{"formula": "Sc2CrF9", "sg": "P-3m1", "xc": "DFT-r2SCAN", "elastic shear modulus [GPa]": 48, "Young's modulus [GPa]": 126}
{"formula": "Cu3 Rh13", "sg": "Amm2, No. 38", "xc": "DFT-r2SCAN", "elastic shear modulus [GPa]": 120, "Young's modulus [GPa]": 311}
{"formula": "As1 Ir2 O6", "sg": "C2/m, No. 12", "xc": "r2SCAN+rVV10", "elastic shear modulus [GPa]": 128, "Young's modulus [GPa]": 315}
{"formula": "ordered In0.75Ga1.25O3", "sg": "Ia-3d, No. 230", "xc": "DFT-r2SCAN", "elastic shear modulus [GPa]": 74, "Young's modulus [GPa]": 194}
{"formula": "Mg2 Sc2 Y1", "sg": "I4/mmm, No. 139", "xc": "DFT-PBEsol", "elastic shear modulus [GPa]": 20, "Young's modulus [GPa]": 52}
{"formula": "Sc4 Se1 Te4", "sg": "I4/m, No. 87", "xc": "DFT-r2SCAN", "elastic shear modulus [GPa]": 36, "Young's modulus [GPa]": 89}
{"formula": "Co1 O6 Sb2 Tc1", "sg": "C2/c, No. 15", "xc": "r2SCAN+U", "elastic shear modulus [GPa]": 49, "Young's modulus [GPa]": 122}
{"formula": "C4 Nb2 Ti3", "sg": "C2/m, No. 12", "xc": "DFT-r2SCAN", "elastic shear modulus [GPa]": 149, "Young's modulus [GPa]": 365}